Simulation summary

[DFT (PBE)] VTaC2, (11-20) surface slab, thickness ≈ 9 Å, indexed as {110} in the underlying cubic cell, W substituted for the outermost V: E_vac − EF = 4.5 eV
[DFT (PBEsol)] Pd3PtTe4 (P-3m1), (10-10) face, 3.6 Å thick layer: E_vac − EF = 4.7 eV
[DFT-LDA] Hf2TiCN2 (I4/mmm), (001) face, 13.7 Å thick layer: E_vac − EF = 2.8 eV
[DFT (PBEsol)] YPtSb (F-43m), (110) surface, 11.5 Å film: E_vac − EF = 3.7 eV